Calculated properties

| Formula | Space group | System | Functional | Remark | Result |
|---|---|---|---|---|---|
| gas-phase DEA reaction CuCl2 + e⁻ → CuCl⁻ + Cl | - | - | B2GP-PLYP-D3(BJ)//ωB97X-D3(BJ) | not checked against measurements; the double hybrid and the other functionals disagree | thermochemical threshold at 0 K 0.51 eV |
| self-trapped holes (a peroxide at charge +2) in amorphous In-Ga-Zn oxide (In:Ga:Zn = 4:2:3) | - | on atoms within a few Å of an O site at the top of the valence band, originally bonded to In at 2.10 Å, In at 2.11 Å, In at 2.17 Å, Zn at 2.34 Å, Fermi level at the conduction band minimum, against the perfect film | DD-PBE0 | a learned potential made the glass; not checked against measurements, and a related check on crystals missed; one site in one model | charged-state formation energy (q = +2) 3.81 eV |
| H-covered Si(100)-p(2×1) with all dimers doubly occupied (one H per dimer Si) | - | O atom (in C8H11O2Si; bonded to C and Si; one of 2 alike) of the adsorbed product of the step Si-H* + SiPh(OMe)3 → Si-SiPh(OMe)2* + MeOH, adsorbate coverage of 0.85 per nm² | PBEsol ΔSCF on r2SCAN+rVV10 geometries | not checked against measurements; the product may have lower forms | core-level O 1s binding-energy shift (relative to O bonded to C and Si in gaseous SiPh(OMe)3) -1.11 eV |
| buckled-dimer p(2×2) phase of the clean (100) face of germanium | - | reaction GeCl4 → GeCl3* + Cl*, cell footprint 1.28 nm² | r2SCAN+rVV10 | - | length of the new Ge-Ge bond in the product 2.46 Å; Cl-Ge distance of the bond formed in the reaction, in the product geometry 2.19 angstrom |
| carbon–antimony neutral-atom pair in isolation | - | most stable electronic state found, E = 0 for the dissociated atoms | scalar-relativistic Hartree-Fock | not checked against measurements | two-body interaction energy at 0.2 Å separation 5885.5 eV; two-body interaction energy at 0.25 Å separation 3671.5 eV; two-body interaction energy at 0.3 Å separation 2412.5 eV; two-body interaction energy at 0.35 Å separation 1669.0 eV; two-body interaction energy at 0.4 Å separation 1204.7 eV; two-body interaction energy at 0.45 Å separation 891.5 eV |
| the gas-phase reaction PH2(NiPr2) → PH2(NHiPr) + propene | - | - | transition-state theory on ωB97M(2)//PBE0-D3(BJ) | not checked against measurements | base-10 logarithm of the high-pressure limiting rate constant (in s⁻¹) at 200 °C -18.0; base-10 logarithm of the high-pressure limiting rate constant (in s⁻¹) at 300 °C -12.5; base-10 logarithm of the high-pressure limiting rate constant (in s⁻¹) at 400 °C -8.6 |
| the aqueous cleavage of the Hf-O bond of Hf(OH)3-OHf(OH)3 (a cluster model of HfO2) by OH⁻ | - | 1 further explicit water, etchant at 1 mol/L, hydrolysis | ωB97M-V/C-PCM//B3LYP-D4 | this method missed its lab check; includes the metal's uptake of water; the metal may hold too few waters; with so few waters the separated reactants lie too high, so the etchant seems too reactive; forms with a further bridge, which can be much lower, were left out | ΔG of the reactant complex vs. separated reactants (25 °C) -164.1 kJ mol⁻¹; ΔG_TS relative to the free reactants for Hf–O bond scission at 25 °C -94.7 kJ mol⁻¹; G(product complex) − G(separated reactants) at 25 °C -86.4 kJ mol⁻¹ |
| beta-silicon nitride | No. 176 | C interstitial (C(i)), defect charge -2, N site with CN = 3, host d(N–Si) = 1.73–1.74 Å | r2SCAN | - | Bader charge of one N atom 3.5 Å from the defect center -2.32 e; Bader charge of one N atom 4.3 Å from the defect center -2.28 e |
| monoclinic zirconia | No. 14 | Zr vacancy (V(Zr)), M_tot = 0 μ_B at q = -2, M_tot = 1 μ_B at q = -3, metastable state at q = -3 | DD-r2SCAN | one charge is never the lowest (negative U) | transition level ε(−3/−2) measured from the VBM 2.53 eV; transition level ε(−3/−2) measured down from the CBM 3.48 eV |
| amorphous gallium-zinc oxide (5:1 Ga:Zn) | - | Ga atom (bonded to 4 O; 3.81 Å from the defect) at interstitial H (charge -1; as a hydroxyl; nearest metals Ga at 2.3 Å, Zn at 2.8 Å, Ga at 3.0 Å, Ga at 3.1 Å and Ga at 3.1 Å) | r2SCAN | not checked against measurements; a learned potential made the glass; metals trap two of the electrons, and in HSE06 such forms are almost never as stable as charge +1; without the cell's charged background, about 0.2 eV higher per unit of positive charge; with the core hole its sign may differ | initial-state Ga 1s core-level shift (CLS) from the mean Ga binding energy in the defect-free film 0.01 eV; Ga 1s binding energy shift in the initial-state approximation, relative to the same atom without the defect -0.14 eV |
| gas-phase reaction BH2OH → BHO + H2 | - | - | rev-vdW-DF2//PBE0-D3(BJ) | not checked against measurements | molar reaction enthalpy at 298 K 31.6 kJ mol⁻¹ |
| amorphous InGaZnO4 of low density (5.24 g/cm³) | - | Zn atom (bonded to 3 O; to 4 O without the defect; 1.80 Å from the defect) at an O vacancy holding one H (charge -1; as H on metal; the missing O was bonded to 2 In and 2 Zn; nearest metals In at 1.7 Å, Zn at 1.8 Å, In at 2.1 Å, Zn at 2.3 Å and Ga at 3.4 Å) | HSE06 on r2SCAN geometries | such values missed their lab check; a learned potential made the glass; it may ionize in a larger cell; metals trap two of the electrons, and in HSE06 such forms are almost never as stable as charge +1; the sign means little, as η is near 1 | ⁶⁷Zn NQCC (C_Q) 27.0 MHz |
| clean Cu(111) | - | bis(cyclopentadienyl)ruthenium adsorbed on a full inhibitor layer of ethanol (bound by EtOH → C2H5O* + ½ H2; 4.7 per nm²), cell footprint 1.48 nm² | transition-state theory on optB88-vdW//r2SCAN+rVV10 | not checked against measurements; the inhibitors move aside, over an unknown barrier; with estimated vibrations | activation energy of non-dissociative desorption at 250 °C (Arrhenius) 0.59 eV; log10 of the first-order rate constant for molecular desorption in s⁻¹ at 150 °C 9.2; log10 of the first-order rate constant for molecular desorption in s⁻¹ at 250 °C 10.6; log10 of the first-order rate constant for molecular desorption in s⁻¹ at 350 °C 11.5 |
| polar orthorhombic (Pca21) Hf0.5Zr0.5O2 with Cd on 3.12% of the cation sites and compensating vacancies on 1.56% of the O sites | - | stress-free, one quasi-random Zr16Hf15CdO63 cell, single domain, axis 1 the long one and 3 along the polarization as counted from fluorite | r2SCAN+rVV10 | not checked against measurements | C44 86 GPa; C55 86 GPa; C66 122 GPa |
| monoclinic hafnium oxide | - | substitutional S impurity at the O site (S(O)), charge +1, spin 1/2, on the O site with 3 Hf at a mean 2.08 Å, about C1 symmetry, nucleus: O with 4 Hf at 2.13 to 2.29 Å, 2.92 Å from the atom with the most spin | PBEsol on HSE06 geometries | this charge is never the stable one | ¹⁷O isotropic hyperfine coupling constant -5.66 MHz; anisotropic part b of the ¹⁷O hyperfine interaction (A∥ = a_iso + 2b) -2.71 MHz; eQV_zz/h at the ¹⁷O nucleus -0.82 MHz; N↑ − N↓ in the atom's Voronoi cell 0.017 electrons |
| clean Mo(110) | - | inhibitor layer of bis(dimethylamino)dimethylsilane (bound by SiMe2(NMe2)2 → SiC6H17N2* + ½ H2), 1.54 nm² surface unit cell, packing density 0.7 molecules/nm² | r2SCAN+rVV10 | - | average Si-Mo distance in the surface bonds 2.96 angstrom; average C-Mo distance in the surface bonds 2.46 angstrom; average N-Mo distance in the surface bonds 2.37 angstrom; mean fragment charge (Bader) for the largest adsorbed piece of a molecule -0.63 e; Δμ per cell vs. the uninhibited surface (positive for positive end outward) 1.11 e Å |